Q: What does DFT (LDA) give for Br on the S site (Br_S) in Ni5GeS2 (I4/mmm) (1 in 8) (remark: doubtful: it includes the strain energy of another functional's geometry)?
A: The substitutional energy is 0.63 eV.

Q: What does r²SCAN+rVV10 give for Se on the Br site (Se_Br) in PtBr2I2 (C2/m) (1 in 10)?
A: The computed HOMO-LUMO energy gap ΔEHL is 0.109 eV.

Task: estimate the v2-sregTM result for Ti2NbPd8 (C2/m).
Answer: near-Fermi-level density of states (DOS, window half-width ≈ 0.4 eV) 0.584 states/eV per atom

Task: estimate the MACE-MPA-0 (machine-learned potential) result for Mn2Ge (P-62m) (remark: doubtful: it relaxed to a cell whose proportions differ from the given one's by over 8%).
Answer: heat of formation -0.10 eV per atom